1. O1-CoO2 in P-3m1: r²SCAN capacity for Li down to 1.5 V 1179 mAh/g, change of volume with Li down to 1.5 V 91 %